When TlNaN (space group C2/m, monoclinic) is calculated with r2SCAN meta-GGA, the theoretical E_g (with SOC) is 0.00 eV.
We ran HSE06 hybrid DFT on MgAgBi (space group F-43m) and found that its theoretical E_g (with SOC) is 0.00 eV.
When Rh5Ir4 (space group I4/mmm) is calculated with r2SCAN meta-GGA, the theoretical E_g (with SOC) is 0.00 eV.
When PdPt4Au4 (space group I4/mmm) is calculated with r2SCAN meta-GGA, the theoretical E_g (with SOC) is 0.00 eV.
When AuCu4Ca2As3 (space group P-4m2, tetragonal) is calculated with HSE06 hybrid DFT, the theoretical E_g (with SOC) is 0.00 eV.
When Sn4RhCo (space group I4/mcm, tetragonal) is calculated with r2SCAN meta-GGA, the theoretical E_g (with SOC) is 0.00 eV.
We ran r2SCAN meta-GGA on Ru4Bi3CaO14 (space group C2, monoclinic) and found that its theoretical E_g (with SOC) is 0.00 eV.
We ran r2SCAN meta-GGA on AuLaAs (space group Cm, monoclinic) and found that its theoretical E_g (with SOC) is 0.00 eV.